DFT results

Cu4PbGeS4Se2 (space group Cm) by DFT (LDA) (remark: doubtful: it includes the strain energy of another functional's geometry) -> Cu2GeS2Se–Cu2PbS2Se mixing energy (Imm2 endmembers as reference) 13.07 meV atom⁻¹